Simulation summary

InGaZnO4 in the amorphous state, O atom (bonded to 1 In, 1 Ga and 2 Zn; 2.91 Å from the defect) at an O vacancy with one H 2.7 Å away (charge -1; as H on metal; the missing O was bonded to 1 In and 3 Zn; the metals nearest to the vacant site are In at 1.4 Å, Zn at 2.2 Å, Zn at 2.4 Å, Zn at 3.0 Å and In at 3.2 Å) / r2SCAN meta-GGA (remark: not checked against measurements; a learned potential made the glass; metals trap two of the electrons, and in HSE06 such forms are almost never as stable as charge +1; includes a lasting rearrangement of the glass; without the cell's charged background, about 0.2 eV higher per unit of positive charge; with the core hole its sign may differ) / O 1s binding energy shift without final-state effects, relative to the O average in the defect-free film: 0.19 eV / O 1s binding energy shift without final-state effects, relative to the same atom in the absence of the defect: 0.06 eV
isolated slab with 6 metal-atom layers built from bulk P21/c ZrO2 in the (001) orientation, 2×1 cell, bare, 2 Y on Zr sites and 1 O vacancy per 54 Å² cell, dopants in the outermost cation layer / r²SCAN+rVV10 (remark: not checked against measurements) / dopant solution energy (bixbyite Y2O3 consumed, monoclinic ZrO2 formed): -0.083 eV per Y / E_vac offset change vs. undoped film (dopant-side face − far face): -1.18 eV
cation-codoped polar orthorhombic ZrO2 containing Si (3.12% of cation sites) and Sn (3.12% of cation sites), stress-free, one Zr30SiSnO64 SQS, monodomain, 1 = long axis, 3 = polarization direction with fluorite as the nonpolar reference / GGA-PBEsol (remark: not checked against measurements) / stiffness coefficient C11: 299 GPa / stiffness coefficient C22: 347 GPa / stiffness coefficient C33: 355 GPa / stiffness coefficient C23: 118 GPa / stiffness coefficient C13: 89 GPa / stiffness coefficient C12: 111 GPa
cubic gallium(III) phosphide, Mg–N complex (Mg_Ga–N_P), charge -1, C3v symmetry, atom: the defect's Mg, with 1 N and 3 P as neighbours / r2SCAN meta-GGA / ωE (stiffest axis, all other atoms clamped): 320 cm^-1 / second-highest vibrational wavenumber from the single-atom partial Hessian (all other atoms frozen): 277 cm^-1 / Einstein wavenumber along the softest principal axis (all other atoms fixed): 277 cm^-1